Calculations on thin melt-quenched SiOCH film on fcc Rh(100) (layer of 47 atoms per nm², mean of 2 samples, 116 Å² surface cell) with DFT (r2SCAN) (remark: a learned potential made the layer) yield a mean Rh-C nearest-neighbour distance for bonds between added atoms and the substrate of 2.09 Å, a mean Rh-H nearest-neighbour distance for bonds between added atoms and the substrate of 1.88 Å, a mean Rh-O nearest-neighbour distance for bonds between added atoms and the substrate of 2.19 Å and a mean Rh-Si nearest-neighbour distance for bonds between added atoms and the substrate of 2.41 Å.